AgPdZn (I4mm, #107); PET-OMAD-S (machine-learned potential); shear modulus (Hill average): 40.80 GPa; Young's modulus (Hill average): 111.2 GPa; elastic constant C11: 176.7 GPa; elastic constant C12: 104.8 GPa; elastic constant C13: 127.0 GPa; elastic constant C33: 147.0 GPa
ordered InP0.5As0.5 (P3m1, #156); HSEsol; theoretical smallest direct gap: 0.716 eV
PtSSe (P3m1), at 4 GPa; rev-vdW-DF2; density of states within about 0.4 eV of the Fermi level: 0.250 states/eV per atom
CoSiZn (P2_1/m, #11); AM05; density of states within about 0.2 eV of the Fermi level: 0.451 states/eV per atom